| formula | symmetry | functional | a-axis length [Å] | unit-cell edge length c [Å] | mass per unit volume [g/cm3] | average nearest-neighbor distance [Å] | minimum distance between any two atoms [Å] | observed |
|---|---|---|---|---|---|---|---|---|
| α-Zr | P6<sub>3</sub>/mmc | PBE | 3.231 | 5.179 | 6.471 | 3.191 | 3.191 | a = 3.22, c = 5.12 Å (hcp, 298 K), density 6.51 g/cm³ (hcp, 293 K) |